Simulation summary

r²SCAN run on Σ83 (735)/[11-2] symmetrical tilt grain boundary of face-centered cubic Au (remark: not checked against measurements) finished: work of separation W_sep to relaxed, clean crystal surfaces = 1.65 J m-2, W_sep (perfect crystal, cleaved on the boundary planes) = 2.02 J m-2
r²SCAN run on Σ59 (553)[1-10] symmetric tilt grain boundary in rock-salt MgO (remark: not checked against measurements) finished: work of separation W_sep to relaxed, clean crystal surfaces = 5.40 J m-2, W_sep (perfect crystal, cleaved on the boundary planes) = 7.80 J m-2
r²SCAN run on the (11-23) twin boundary in WC-type MoP (remark: not checked against measurements) finished: work of separation W_sep to relaxed, clean crystal surfaces = 3.10 J m-2, W_sep (perfect crystal, cleaved on the boundary planes) = 5.02 J m-2
r²SCAN run on asymmetric Σ3 (11 11 -4)//(1 1 16) tilt boundary about [1-10] in BCC W (remark: not checked against measurements) finished: work of separation W_sep to relaxed, clean crystal surfaces = 6.15 J m-2, W_sep (perfect crystal, cleaved on the boundary planes) = 8.06 J m-2